Computed values

N12 run on InGa2Al5N8 (C222), neutral Al-on-Ga antisite, 32-atom cell, from the pure elements finished: defect formation enthalpy ΔHf = -1.55 eV